Calculated properties

Zn5S2SeTe2 (Cm), neutral Te vacancy (site 2 of 2), 30-atom cell, from the pure elements | r²SCAN+SOC (remark: doubtful: it includes the strain energy of another functional's geometry) | formation enthalpy: 3.11 eV
Pb5CdSe3Te3 (Pmm2), neutral Te_Pb (site 1 of 5), 24-atom supercell, referenced to the pure elements | DFT (PBEsol) | formation enthalpy: 1.85 eV